r²SCAN+rVV10 gives CuAlTe2 in Pna2_1, #33 a formation energy per atom of -0.39 eV atom⁻¹.